DFT results

[PBEsol] ZnBe3S3Se (space group No. 160): bulk modulus = 85 GPa
[PET-MAD-S 1.6+D3(BJ) (machine-learned potential)] ordered In0.8Al0.2As0.2Sb0.8 (space group No. 160): bulk modulus = 48 GPa
[r2SCAN] Pb7S5SeTe (space group No. 160): bulk modulus = 54 GPa
[MACE-MPA-0 (machine-learned potential)] AlGaPbTe4 (space group No. 125): bulk modulus = 26 GPa
[optB88-vdW] Rb4HClBr2 (space group No. 10): bulk modulus = 15 GPa
[PET-MAD-S 1.6 (machine-learned potential)] W2MoB6 (space group No. 166): bulk modulus = 235 GPa
[MACE-MPA-0 (machine-learned potential)] MgSrO2 (space group No. 123): bulk modulus = 102 GPa
[PBEsol] Ca2FeH6 (calcium iron hydride) (space group No. 225): bulk modulus = 64 GPa
[PBEsol] Ag3AlGa2S6 (space group P31m): bulk modulus = 84 GPa
[PBEsol] CdSnO3 (cadmium metastannate) (space group No. 11): bulk modulus = 109 GPa [measured: CdSnO3 (phase not stated): bulk modulus = 185 GPa]
[MACE-MPA-0+D3(BJ) (machine-learned potential)] HfAg3NaS4 (space group No. 215): bulk modulus = 35 GPa
[MACE-MPA-0 (machine-learned potential)] CoCuSn4 (space group P4/mmm): bulk modulus = 68 GPa
[PBEsol] InBa2 (space group No. 140): bulk modulus = 18 GPa
[PBEsol] KIrS2 (space group R3m): bulk modulus = 77 GPa
[PBEsol] Fe3Co2 (space group No. 12): bulk modulus = 217 GPa
[HSE06] Zr2AgIn (space group Pmmm): bulk modulus = 103 GPa